Relaxed structures from a DFT study of Ir on Al's site in GaAl3P4 (P-43m)

They can include metastable forms and reference structures, such as a clean host or a free molecule. Learned potentials proposed many of the starting structures, and made any amorphous part.

A periodic cell (Al17Ga6IrP24, charge -1, net moment 3 μB), relaxed in DD-RSH-CAM:
48
Lattice="-5.4726 -5.4726 5.4726 -5.4726 5.4726 5.4726 -5.4726 0 -10.9453" pbc="T T T"
Al -8.193 0.007 -8.187
P -6.825 1.389 -6.863
P -9.574 -1.377 -6.838
Al -8.227 -2.757 -5.457
Ga -5.507 0.003 -5.482
Al -8.194 2.715 -5.487
P -9.598 -4.081 -4.079
P -12.293 -1.393 -4.081
P -6.86 -1.383 -4.087
P -9.575 1.372 -4.101
P -4.104 1.365 -4.106
Ir -10.949 -2.739 -2.734
Al -5.487 -2.738 -2.726
Al -13.659 -0.012 -2.749
Al -8.233 -0.011 -2.724
Al -2.737 0.006 -2.737
Al -10.947 2.731 -2.737
P -6.863 -4.104 -1.369
P -9.599 -1.393 -1.392
P -4.104 -1.369 -1.369
P -12.318 1.374 -1.372
P -6.847 1.378 -1.378
P -9.578 4.105 -1.371
Al -8.234 -2.72 -0.012
Ga -16.386 0.003 0.009
Ga -10.932 -0.014 -0.017
Ga -5.479 0.006 0.005
Al -8.216 2.738 -0.003
P -12.319 -1.375 1.366
P -6.851 -1.376 1.379
P -1.37 -1.368 1.372
P -9.581 1.38 1.379
P -4.087 1.368 1.369
P -6.843 4.104 1.367
Al -10.946 -2.734 2.725
Al -5.475 -2.735 2.746
Al -13.701 0.007 2.713
Al -8.211 0.009 2.737
Al -5.463 2.735 2.727
P -6.843 -4.107 4.107
P -9.57 -1.376 4.095
P -6.84 1.381 4.094
Al -8.186 -2.72 5.485
Ga -10.942 0.007 5.465
Ga -5.487 -0.014 5.488
Al -8.205 2.738 5.476
P -9.572 1.377 6.851
P -9.561 -1.383 9.56

A periodic cell (Al17Ga6IrP24, charge -2, net moment 2 μB), relaxed in DD-RSH-CAM:
48
Lattice="-5.4726 -5.4726 5.4726 -5.4726 5.4726 5.4726 -5.4726 0 -10.9453" pbc="T T T"
P -6.841 -1.335 -9.563
Al -8.205 0.032 -8.159
P -6.902 1.43 -6.816
Al -8.181 -2.756 -5.494
Ga -5.535 0.041 -5.5
Al -8.239 2.714 -5.451
Ga -10.886 -5.433 -5.448
Ga -10.984 -0.06 -5.412
P -9.513 -4.048 -4.133
P -6.847 -1.378 -4.092
P -9.598 1.359 -4.074
P -12.255 -1.454 -4.008
Al -13.643 -0.039 -2.763
Ir -10.945 -2.894 -2.741
Al -5.481 -2.736 -2.735
Al -8.25 -0.041 -2.71
Al -2.739 0.015 -2.737
Al -10.947 2.738 -2.737
P -9.637 -1.457 -1.465
P -6.853 -4.097 -1.368
P -4.103 -1.364 -1.364
P -12.293 1.359 -1.398
P -6.855 1.385 -1.387
P -9.581 4.137 -1.38
Ga -10.907 -0.06 -0.063
Al -8.25 -2.695 -0.044
Ga -5.488 0.017 0.005
Al -8.228 2.753 -0.015
P -9.568 -4.1 1.356
P -12.313 -1.379 1.363
P -6.858 -1.372 1.376
P -9.586 1.376 1.362
P -4.096 1.376 1.368
P -6.846 4.108 1.365
Al -10.94 -2.732 2.719
Al -13.688 0.029 2.688
Al -8.211 0.026 2.737
Al -5.468 2.736 2.736
Al -5.483 -2.733 2.754
P -6.855 -4.1 4.117
P -9.563 -1.373 4.099
P -4.107 -1.378 4.108
P -6.835 1.376 4.112
P -4.102 4.094 4.092
Al -8.17 -2.694 5.519
Ga -10.934 0.018 5.467
Al -8.194 2.753 5.489
P -9.568 1.385 6.86

A periodic cell (Al17Ga6IrP24, charge -4), relaxed in DD-RSH-CAM:
48
Lattice="-5.4726 -5.4726 5.4726 -5.4726 5.4726 5.4726 -5.4726 0 -10.9453" pbc="T T T"
P -6.825 -1.336 -9.578
Al -8.152 0.039 -8.135
P -6.77 1.436 -6.911
P -9.562 -1.382 -6.829
Ga -5.59 0.019 -5.507
Al -8.148 2.664 -5.537
Al -8.251 -2.809 -5.43
P -9.628 -4.043 -4.063
P -12.234 -1.428 -4.065
P -6.889 -1.404 -4.062
P -9.565 1.367 -4.111
Al -13.587 -0.034 -2.809
Al -10.934 2.718 -2.75
Ir -10.933 -2.739 -2.747
Al -5.5 -2.724 -2.716
Al -8.278 -0.037 -2.684
Al -2.729 0.038 -2.747
P -6.882 -4.094 -1.381
P -14.983 -1.402 -1.433
P -9.635 -1.422 -1.427
P -4.098 -1.344 -1.37
P -12.299 1.374 -1.383
P -6.829 1.408 -1.39
P -9.583 4.135 -1.382
Al -8.272 -2.667 -0.053
Ga -10.883 -0.034 -0.056
Ga -16.287 0.011 0.012
Ga -5.471 0.041 0.011
Al -8.221 2.766 -0.023
P -9.578 -4.108 1.339
P -12.312 -1.382 1.338
P -6.845 -1.356 1.386
P -9.578 1.424 1.391
P -4.052 1.382 1.359
P -6.832 4.128 1.351
Al -13.729 0.035 2.642
Al -10.932 -2.712 2.693
Al -8.202 0.053 2.733
Al -5.434 2.75 2.702
Al -5.471 -2.712 2.762
P -6.822 -4.112 4.113
P -9.564 -1.357 4.077
P -6.824 1.426 4.069
Ga -10.936 0.044 5.443
Al -8.125 -2.669 5.503
Ga -5.517 -0.037 5.511
Al -8.185 2.766 5.48
P -9.572 1.404 6.848

A periodic cell (Al17Ga6IrP24, charge -3, net moment 1 μB), relaxed in DD-RSH-CAM:
48
Lattice="-5.4726 -5.4726 5.4726 -5.4726 5.4726 5.4726 -5.4726 0 -10.9453" pbc="T T T"
P -6.828 -1.337 -9.57
Al -8.161 0.056 -8.15
P -6.819 1.457 -6.86
P -9.551 4.072 -6.864
P -9.537 -1.386 -6.841
Al -8.201 -2.812 -5.473
Ga -5.565 0.037 -5.498
Al -8.213 2.661 -5.482
P -9.594 -4.002 -4.083
P -12.287 -1.477 -4.105
P -6.864 -1.407 -4.087
P -9.597 1.326 -4.084
P -4.107 1.359 -4.111
Al -13.613 -0.081 -2.791
Ir -10.956 -2.747 -2.74
Al -5.489 -2.741 -2.728
Al -8.272 -0.082 -2.694
Al -2.736 0.012 -2.74
Al -10.943 2.716 -2.742
P -6.864 -4.101 -1.366
P -9.595 -1.489 -1.39
P -4.102 -1.367 -1.363
P -12.286 1.326 -1.4
P -6.861 1.375 -1.393
P -9.588 4.135 -1.382
Al -8.224 -2.698 0.004
Ga -10.897 -0.087 -0.049
Ga -16.321 0.042 0.025
Ga -5.483 0.021 0.008
Al -8.231 2.751 -0.024
P -12.349 -1.383 1.356
P -6.822 -1.369 1.409
P -9.583 1.384 1.371
P -4.077 1.375 1.358
P -6.845 4.106 1.357
Al -10.968 -2.732 2.698
Al -8.206 0.03 2.735
Al -13.728 0.055 2.669
Al -5.454 2.737 2.721
Al -5.45 -2.735 2.767
P -6.836 -4.116 4.105
P -9.595 -1.369 4.059
P -6.831 1.392 4.092
Al -8.188 -2.696 5.459
Ga -5.512 -0.082 5.501
Ga -10.935 0.019 5.457
Al -8.185 2.753 5.489
P -9.556 1.374 6.856

A periodic cell (Al17Ga6IrP24, net moment 2 μB), relaxed in DD-RSH-CAM:
48
Lattice="-5.4726 -5.4726 5.4726 -5.4726 5.4726 5.4726 -5.4726 0 -10.9453" pbc="T T T"
P -6.841 -1.347 -9.563
Al -8.186 0.061 -8.213
P -9.538 -1.353 -6.86
P -6.847 1.491 -6.839
Ga -10.946 -5.424 -5.456
Al -8.166 -2.722 -5.512
Ga -10.945 -0.054 -5.457
Ga -5.473 0.05 -5.494
Al -8.255 2.753 -5.434
P -9.575 -3.985 -4.107
P -6.829 -1.36 -4.12
P -9.591 1.341 -4.083
P -4.105 1.375 -4.082
Ir -10.947 -2.737 -2.735
Al -13.659 -0.052 -2.734
Al -8.235 -0.054 -2.739
Al -2.736 -0.008 -2.737
Al -10.947 2.737 -2.737
Al -5.505 2.735 -2.74
P -6.83 -4.094 -1.366
P -9.581 -1.487 -1.363
P -4.098 -1.378 -1.367
P -12.3 1.343 -1.389
P -6.879 1.353 -1.386
P -9.58 4.124 -1.383
Al -8.18 -2.76 0.039
Ga -10.946 -0.051 -0.015
Ga -5.487 -0.003 -0.006
Al -8.223 2.74 -0.012
P -12.354 -1.352 1.389
P -6.832 -1.374 1.391
P -9.577 1.355 1.354
P -4.119 1.377 1.364
P -6.847 4.093 1.368
Al -5.443 -2.736 2.738
Al -8.211 0.001 2.737
Al -13.707 0.06 2.739
Al -10.937 2.737 2.724
Al -5.484 2.733 2.749
P -6.842 -4.096 4.083
P -9.591 -1.375 4.082
P -6.843 1.352 4.122
P -4.121 4.111 4.118
Al -8.24 -2.76 5.435
Ga -10.935 -0.001 5.477
Al -8.198 2.74 5.486
P -6.844 -1.488 6.842
P -9.543 1.353 6.859

A periodic cell (Al17Ga6IrP24, charge -2), relaxed in DD-RSH-CAM:
48
Lattice="-5.4726 -5.4726 5.4726 -5.4726 5.4726 5.4726 -5.4726 0 -10.9453" pbc="T T T"
P -6.825 -1.312 -9.555
Al -8.158 0.114 -8.17
P -9.5 -1.354 -6.853
P -6.861 1.559 -6.824
P -9.589 4.101 -6.823
Al -8.136 -2.779 -5.527
Ga -5.539 0.099 -5.508
Ga -10.882 -5.373 -5.436
Al -8.283 2.694 -5.419
P -9.56 -3.909 -4.119
P -6.832 -1.373 -4.122
P -9.621 1.292 -4.057
P -4.107 1.374 -4.08
Al -13.621 -0.122 -2.775
Al -5.537 2.74 -2.769
Ir -10.949 -2.732 -2.736
Al -5.475 -2.733 -2.746
Al -8.27 -0.123 -2.699
Al -2.738 -0.002 -2.736
Al -10.946 2.727 -2.737
P -6.837 -4.087 -1.354
P -4.099 -1.375 -1.358
P -12.27 1.295 -1.418
P -6.894 1.354 -1.394
P -9.597 4.162 -1.389
P -9.558 -1.567 -1.34
Ga -10.907 -0.124 -0.042
Ga -5.494 0.013 0.002
Al -8.243 2.759 -0.031
Al -8.166 -2.727 0.07
P -9.585 1.366 1.349
P -12.39 -1.351 1.38
P -6.8 -1.363 1.434
P -4.112 1.388 1.355
P -6.85 4.097 1.36
Al -8.211 0.028 2.738
Al -13.736 0.114 2.696
Al -5.474 2.741 2.748
Al -5.413 -2.731 2.768
P -9.624 -1.365 4.041
P -6.84 -4.099 4.08
P -6.836 1.367 4.127
Al -8.254 -2.727 5.402
Ga -5.51 -0.125 5.51
Ga -10.928 0.013 5.47
Al -8.18 2.759 5.505
P -6.862 -1.565 6.809
P -9.528 1.353 6.869

A periodic cell (Al17Ga6IrP24, charge -1, net moment 1 μB), relaxed in DD-RSH-CAM:
48
Lattice="-5.4726 -5.4726 5.4726 -5.4726 5.4726 5.4726 -5.4726 0 -10.9453" pbc="T T T"
P -6.835 -1.309 -9.555
Al -8.192 0.088 -8.177
P -9.539 -1.35 -6.853
P -6.935 1.538 -6.776
P -9.601 4.118 -6.815
Al -8.106 -2.723 -5.558
Ga -5.508 0.097 -5.505
Ga -10.907 -5.378 -5.437
Ga -10.971 -0.098 -5.412
Al -8.307 2.749 -5.379
P -9.473 -3.945 -4.166
P -6.814 -1.352 -4.123
P -12.275 -1.537 -4.027
P -9.623 1.326 -4.046
Ir -10.941 -2.913 -2.738
Al -13.641 -0.079 -2.743
Al -8.249 -0.082 -2.722
Al -2.736 0.006 -2.733
Al -5.5 2.742 -2.741
Al -10.945 2.756 -2.733
P -6.821 -4.083 -1.359
P -9.617 -1.539 -1.435
P -4.096 -1.369 -1.359
P -12.264 1.326 -1.418
P -6.883 1.36 -1.391
P -9.581 4.162 -1.382
Ga -10.913 -0.096 -0.053
Al -8.202 -2.727 0.006
Ga -5.493 0.012 0.001
Al -8.229 2.758 -0.019
P -9.579 1.356 1.343
P -9.569 -4.085 1.385
P -6.837 -1.371 1.391
P -12.347 -1.349 1.389
P -4.119 1.387 1.368
P -6.845 4.102 1.371
Al -5.445 -2.729 2.75
Al -8.207 0.019 2.741
Al -13.692 0.086 2.715
Al -10.932 2.742 2.721
Al -5.482 2.738 2.761
P -6.848 -4.085 4.096
P -9.579 -1.371 4.09
P -6.835 1.353 4.141
Al -8.213 -2.726 5.475
Ga -10.924 0.011 5.479
Al -8.187 2.756 5.502
P -9.536 1.361 6.872
